Simulation summary

DFT (r2SCAN) run on Pt₉AgCu₂ (P4/mmm, #123) finished: density of states within about 0.4 eV of the Fermi level = 0.793 states/eV per atom